DFT results

## VN (P63/mmc), -1% biaxial strain in the (0001) plane
PET-OMat-S (machine-learned potential) results
E$_{strain}$: 3.754 meV atom⁻¹
mean biaxial stress (tension positive): -7.163 GPa

## PdPtGeSi (#6), -2% biaxial strain in the (001) plane
PET-OMAD-S (machine-learned potential) results
E$_{strain}$: 8.251 meV atom⁻¹
mean biaxial stress (tension positive): -4.338 GPa

## CdHgSeTe (#160), +2% biaxial strain in the (0001) plane
PBE results
E$_{strain}$: 5.463 meV atom⁻¹
mean biaxial stress (tension positive): 1.364 GPa

## SnSi3O8 (C2), +1.5% uniaxial strain along [010]
SevenNet-0 (machine-learned potential) results
E$_{strain}$: 0.351 meV atom⁻¹
axial stress under uniaxial loading (tensile positive): 0.474 GPa

## WMoTe4 (C2/m), +0.8% uniaxial strain along [001]
rev-vdW-DF2 results
E$_{strain}$: 0.577 meV atom⁻¹
axial stress under uniaxial loading (tensile positive): 0.945 GPa

## rock-salt PbTe (#225), -1% biaxial strain in the (001) plane
PBEsol results
E$_{strain}$: 2.861 meV atom⁻¹
mean biaxial stress (tension positive): -1.394 GPa

## ReSTe (#216), +1.5% biaxial strain in the (001) plane, other dimensions held
PBE results
E$_{strain}$: 4.800 meV atom⁻¹
mean biaxial stress (tension positive): 2.294 GPa

## Cd$_{5}$Hg$_{2}$SeTe$_{6}$ (#44), +3% biaxial strain in the (001) plane
r²SCAN results
E$_{strain}$: 7.086 meV atom⁻¹
mean biaxial stress (tension positive): 1.075 GPa

## Ge$_{2}$BiSbTe$_{5}$ (#8), -0.8% biaxial strain in the (001) plane
PET-MAD-S 1.6 (machine-learned potential) results
E$_{strain}$: 1.085 meV atom⁻¹
mean biaxial stress (tension positive): -0.656 GPa

## GeSi$_{3}$O$_{8}$ (#5), +1.6% uniaxial strain along [010], other dimensions held
MACE-MPA-0 (machine-learned potential) results
E$_{strain}$: 0.622 meV atom⁻¹
axial stress under uniaxial loading (tensile positive): 0.800 GPa

## CuAu-ordered InGaSb$_{2}$, +2.4% uniaxial strain along [100]
MACE-MPA-0 (machine-learned potential) results
E$_{strain}$: 3.179 meV atom⁻¹
axial stress under uniaxial loading (tensile positive): 1.280 GPa

## TiNbO$_{4}$ (#119), +3.6% biaxial strain in the (001) plane
CHGNet 0.3.0 (machine-learned potential) results
E$_{strain}$: 17.71 meV atom⁻¹
mean biaxial stress (tension positive): 5.662 GPa

## HgZnSe$_{2}$ (#156), +1.6% biaxial strain in the (10-10) plane
Stillinger-Weber (force field) results
E$_{strain}$: 3.761 meV atom⁻¹
mean biaxial stress (tension positive): 1.454 GPa

## β-Si$_{3}$N$_{4}$, -1.6% biaxial strain in the (0001) plane
PBE+D3 results
E$_{strain}$: 9.290 meV atom⁻¹
mean biaxial stress (tension positive): -8.968 GPa

## MoSe$_{2}$, ultrathin sheet, +2.4% uniaxial strain in its plane, at right angles to a shortest lattice vector, other dimensions held
SevenNet-0 (machine-learned potential) results
E$_{strain}$: 4.891 meV atom⁻¹
uniaxial membrane stress (negative in compression): 2.037 N/m

## GaTe, ultrathin sheet, +0.75% biaxial strain in its plane
PBEsol results
E$_{strain}$: 0.738 meV atom⁻¹
average in-plane stress σ$_{2D}$ (+ tensile, − compressive): 0.553 N/m